Calculations on IrSbP in P21/c (+0.8% biaxial strain in the (001) plane) with mBJ yield a hole eff. mass (directional harmonic avg.) of 0.322 m₀.